First-principles data

* hydroxylated α-cristobalite SiO2(101) (single silanols, 4.9 OH/nm²), band of the torsion of OH bonded to Si (mixed with the bend of OH bonded to Hf; one mode per cell) at the reacting site after the step O-Hf(C5H5)(OH)2* + H2O → O-Hf(OH)3* + CpH (earlier: HfCp(NMe2)3 binds at O-H and loses NMe2 as HNMe2, then H2O replaces the grafted group's NMe2 with OH, releasing HNMe2 (twice)), supercell cross-section 1.6 nm²: rev-vdW-DF2 (remark: such values missed their lab check in r2SCAN+rVV10; the product may have lower forms) vibrational frequency in the harmonic approximation 910 cm⁻¹